DFT results

Crystal  Symmetry  Method  Remark  Top optical phonon [cm⁻¹]
AgPd₄Sn  F4̄3m  r²SCAN  without LO-TO splitting  308
Co₂CuTa₃  P4/mmm  PBEsol  without LO-TO splitting  217